Simulation summary

r²SCAN run on MnCoNi6 (Fm-3m) finished: net moment = 1.22 μB/atom